Simulation summary

[Cd(SO4)2(H2O)4]2− in water (octahedral, singlet, ligand bound by 2 sulfuryl O; ligand, in any protonation state: sulfate) was studied in ωB97M-V/SMD//B3LYP-D4 with no outer waters, where its Wiberg bond order of the Cd–O bond to the ligand's sulfuryl group equals 0.12 and its WBI(Cd–OH₂) equals 0.10.